Simulation summary

| Crystal | Space group | Case | Method | Remark | Result |
|---|---|---|---|---|---|
| GaB$_{2}$N$_{2}$P | #119 | +2.4% biaxial (001) strain at constant perpendicular cell length | PET-OMat-S (machine-learned potential) | - | energy relative to the unstrained cell 14.72 meV/atom; mean in-plane stress, positive in tension 9.579 GPa |
| ordered Ga$_{0.25}$Al$_{0.75}$N | #156 | uniaxial strain ε = +2.4% along [0001] | r2SCAN | - | energy relative to the unstrained cell 6.802 meV/atom; uniaxial stress, positive in tension 8.732 GPa |
| spinel silicon nitride | - | uniaxial strain ε = +1.6% along [001] | PET-OMAD-S (machine-learned potential) | - | energy relative to the unstrained cell 2.777 meV/atom; uniaxial stress, positive in tension 6.647 GPa |
| ordered Sn$_{0.25}$Si$_{0.75}$ | #59 | uniaxial strain ε = -3% along [010] | GFN1-xTB (tight binding) | - | energy relative to the unstrained cell 6.843 meV/atom; uniaxial stress, positive in tension -3.039 GPa |
| strontium carbonate | #160 | uniaxially strained by +1.5% along [0001], zero transverse strain | r2SCAN | - | energy relative to the unstrained cell 0.168 meV/atom; uniaxial stress, positive in tension 0.781 GPa |
| AlB$_{3}$N$_{4}$ | #8 | uniaxial strain ε = +0.8% along [100] | GFN1-xTB (tight binding) | doubtful: it relaxed to a cell whose proportions differ from the given one's by over 8% | energy relative to the unstrained cell 0.141 meV/atom; uniaxial stress, positive in tension 0.575 GPa |
| β-GaS | P63/mmc | +1.2% shear strain between [1-100] and [0001] | PET-MAD-S 1.6+D3(BJ) (machine-learned potential) | - | energy relative to the unstrained cell 0.078 meV/atom; shear stress 0.095 GPa |
| magnesium metastannate | #11 | uniaxially strained by -2.4% along [010], zero transverse strain | rigid-ion Morse (force field) | - | energy relative to the unstrained cell 6.060 meV/atom; uniaxial stress, positive in tension -6.329 GPa |
| Al$_{3}$NP$_{2}$ | #156 | -1% biaxial strain parallel to (0001) | PET-OMat-S+D3(BJ) (machine-learned potential) | - | energy relative to the unstrained cell 2.043 meV/atom; mean in-plane stress, positive in tension -1.954 GPa |
| ordered PbSe$_{0.25}$Te$_{0.75}$ | #123 | +3% biaxial strain parallel to (110) | r2SCAN | - | energy relative to the unstrained cell 20.40 meV/atom; mean in-plane stress, positive in tension 2.971 GPa |
| Cu$_{2}$HgGeS$_{2}$Te$_{2}$ | #5 | +2% biaxial strain parallel to (010) | r2SCAN | - | energy relative to the unstrained cell 3.923 meV/atom; mean in-plane stress, positive in tension 1.297 GPa |
| Ga$_{2}$AlN$_{3}$ | #156 | uniaxially strained by +3% along [0001], zero transverse strain | r2SCAN | - | energy relative to the unstrained cell 12.59 meV/atom; uniaxial stress, positive in tension 12.19 GPa |